Computed values

H4GeNBr3 (R3) by SevenNet-0+D3(BJ) (machine-learned potential) → formation enthalpy -0.7 eV per atom
V3Mo2Cr4 (P-3m1), at 10 GPa by r2SCAN → relative volume variation -3.606 %
Cu3AsS4 (P-43m, #215), +3% uniaxial strain along [001], other dimensions held by HSE06 → mean density of states in a window of roughly ±0.2 eV centred on EF 0.111 states/eV per atom
RaAgSF (P4/nmm, #129), +3% uniaxial strain along [001] by HSE06 → unit cell dimension a 4.299 Å, lattice parameter c 9.835 Å, ρ 7.034 g cm⁻³, mean nearest-neighbour distance 2.712 Å, smallest first-neighbour distance of fluorine 2.723 Å, largest F–ligand distance in the first coordination shell 3.040 Å
Sc2Cu2In (P4/mbm) by LAK → mean density of states in a window of roughly ±0.2 eV centred on EF 0.626 states/eV per atom
KRb5Ag2Br4 (C2/m, #12), -1.5% uniaxial strain along [100] by r2SCAN → elastic strain energy 0.327 meV per atom, tension-positive uniaxial stress -0.161 GPa
Ba2OsAs2 (I4/mmm, #139) by r2SCAN → magnetic moment per atom 0.1 Bohr magnetons per atom
ZrSnPt2Se8 (P1), -2% biaxial strain in the (001) plane by rev-vdW-DF2 → volume per atom 23 Å³ per atom